Computed values

1. cubic BN (boron nitride) (F-43m, No. 216), Zn-on-B substitution, charge 0, spin 1/2, about C3v symmetry, nucleus: B with 4 N at 1.50 to 1.58 Å, 3.19 Å from the atom with the most spin, mean of 6 alike: DD-PBE0 on HSE06 geometries ¹¹B Fermi contact term A_iso -2.13 MHz, ¹¹B anisotropic hyperfine constant b (A∥ = a + 2b) 0.40 MHz, integrated spin magnetization in the atom's Voronoi volume -0.001 electrons